Calculated properties

Task: estimate the r2SCAN result for the (100) surface of BaReO3 [Pnnm].
Answer: surface energy σ 0.5 J m-2

Task: estimate the r2SCAN result for the (105) face of InSc$_2$Ba$_3$NaAs$_2$O$_5$ [No. 119] (remark: may be polar).
Answer: surface energy σ 0.8 J m-2

Task: estimate the r2SCAN result for the (0001) surface of NbSi2N4 [P63/mmc].
Answer: surface energy σ 0.1 J m-2

Q: What does r2SCAN give for the (210) surface of KWO3 [Pm-3m]?
A: The surface energy σ is 1.3 J m-2.